Computed values

DFT-PBE gives monoclinic Sn₃In₂Au₃ in Pm, monoclinic (-3.6% biaxial strain in the (010) plane) (remark: doubtful) a density of states within about 0.2 eV of the Fermi level of 0.482 states/eV per atom.
DFT (r2SCAN) predicts that calcite-type AlBO₃ (remark: without LO-TO splitting) has a highest zone-center phonon frequency of 1253 cm⁻¹.
r2SCAN+rVV10 predicts that tetragonal TiSnPb₂O₆ in P4mm, tetragonal has a formation energy of -2.13 eV per atom.
PET-MAD-S 1.6 (machine-learned potential) gives HfNb2CN2 in Imm2 (+2.4% uniaxial strain along [010]) a volume of 11.5 Å³ per atom.
DFT (LDA) gives cubic MoNaS₃ in Pm3̄m, cubic (at 1.5 GPa) (remark: without LO-TO splitting) a highest zone-center phonon frequency of 390 cm⁻¹.
DFT (r2SCAN) gives PbSi5Ge6 in P3m1 (+3% uniaxial strain along [0001]) a lattice constant a of 3.956 Å, a lattice constant c of 20.55 Å, a density of 4.671 g/cm³, a mean distance to the nearest neighbour of 2.446 Å, a shortest distance from Si to its first shell of neighbours of 2.424 Å and a longest distance from Si to its first shell of neighbours of 2.465 Å.
DFT-PBE predicts that trigonal VHf₂CN₂ in P3m1, trigonal (on the lattice of Ti2VCN2) has a mean distance to the nearest neighbour of 2.087 Å and a mean distance from the Hf site to its 6 nearest neighbours of 2.152 Å.
DFT (r2SCAN) gives orthorhombic TiZrSr₂O₆ in Pmm2, orthorhombic (at 6 GPa) a longest distance from Sr to its first shell of neighbours of 3.071 Å and a change in volume of -3.592 %.
SCAN predicts that tetragonal Zr₂Hf₃O₁₀ in I4/mmm, tetragonal (remark: doubtful: it includes the strain energy of another functional's geometry) has a formation energy of -3.82 eV per atom.
DFT-PBEsol predicts that Ge3SiO8 in Cmmm (+2% biaxial strain in the (001) plane) has a lowest optical phonon at the zone centre (negative if imaginary) of 173.2 cm⁻¹, a mean electronic relative permittivity of 4.190 and a long-wavelength refractive index (mean over directions) of 2.047.
DFT-PBEsol predicts that trigonal Ca₃P₂ in P3̄m1, trigonal has a calculated band gap of 0.88 eV.
PET-MAD-S 1.6+D3(BJ) (machine-learned potential) predicts that Sn3MgO4 in Amm2 (+1.6% biaxial strain in the (001) plane, other dimensions held) has an energy relative to the unstrained cell of 5.116 meV/atom and a mean in-plane stress, positive in tension of 2.833 GPa.